{"formula": "Ir10NiAg", "sg": "I4/mmm", "xc": "PBEsol", "B_0 [GPa]": 329}
{"formula": "AuZn2Ga", "sg": "P4/mmm", "xc": "PBEsol", "B_0 [GPa]": 100}
{"formula": "BaTi2P2", "sg": "I4/mmm", "xc": "PBEsol", "B_0 [GPa]": 66}
{"formula": "In4P2NSb", "sg": "Pmm2", "xc": "PBEsol", "B_0 [GPa]": 66}
{"formula": "FePdPt2", "sg": "P4/mmm", "xc": "EAM (force field)", "B_0 [GPa]": 260}
{"formula": "CaMgIn2", "sg": "Fm-3m", "xc": "PBEsol", "B_0 [GPa]": 41}
{"formula": "Ti4Nb3", "sg": "R-3m", "xc": "PET-OMAD-S (machine-learned potential)", "remark": "doubtful: it relaxed to a cell whose proportions differ from the given one's by over 8%", "B_0 [GPa]": 115}
{"formula": "Sr2WAlO6", "sg": "Fm-3m", "xc": "HSE06", "B_0 [GPa]": 193}
{"formula": "Rb2PdCl2FBr", "sg": "Amm2", "xc": "PBEsol", "B_0 [GPa]": 14}
{"formula": "GaAlTe3", "sg": "Cc", "xc": "PET-MAD-S 1.6+D3(BJ) (machine-learned potential)", "B_0 [GPa]": 29}
{"formula": "KTaF6", "sg": "Fm-3m", "xc": "PBEsol", "B_0 [GPa]": 17}
{"formula": "Sc2InYN4", "sg": "P2/m", "xc": "SG4", "B_0 [GPa]": 190}